Formula & Theory & Shortest distance to an Pt atom at the transition state of the lowest-barrier hop [angstrom] & Perpendicular height at the transition state for the most favourable hop, referenced to the clean surface's highest atom [angstrom] & QTAIM (Bader) charge at the saddle point of the lowest-barrier hop [e] & Adatom local spin magnetic moment, magnitude, by Hirshfeld analysis at the saddle of the minimum-barrier hop [μ_B] \\
\hline
individual Mo adatom on Pt(111) at +3% (tensile) in-plane biaxial strain & GGA-PBEsol & 2.30 & 1.46 & 0.97 & 0.00 \\